DFT results

Th₃Ge₂ [P4/mbm], partner: MgO(001), face: (1 0 0) by DFT-r2SCAN → work of adhesion to MgO(001) (r2SCAN) 0.54 J m-2
K(111) on CuAl₂(110) by r2SCAN+rVV10 → interface separation energy 0.989 J m-2, shortest interatomic distance across the interface 3.27 angstrom, ΔΦ (K relative to CuAl₂) -2.26 eV
CaZrO₃(001) on Ge(110), fit 2 by r2SCAN+rVV10 → interface separation energy 1.33 J m-2, shortest interatomic distance across the interface 1.91 angstrom, dipole-induced potential shift at the interface -1.70 eV
Na(100) on Rb₂CaH₄(001) by r2SCAN+rVV10 (remark: this method failed a lab check: work of separation) → interface separation energy 0.202 J m-2